We ran hybrid DFT (HSE06) on Cs2Li4BiSb [Pmm2, #25] and found that its calculated band gap is 1.16 eV.